Co7Cr (P4/mmm), -3% biaxial strain in the (001) plane by MEAM (force field) -> volume 11 Å³/atom
C12H36Cl12O6S6Tc3 (P-1), at 3 GPa by r²SCAN+rVV10 -> volume 11 Å³/atom